First-principles data

r²SCAN predicts that LuLa3O4Cl4 (I4mm) (remark: doubtful: it includes the strain energy of another functional's geometry) has an enthalpy of mixing ΔH_mix from the P4/nmm end members LaOCl and LuOCl of 14.31 meV/atom.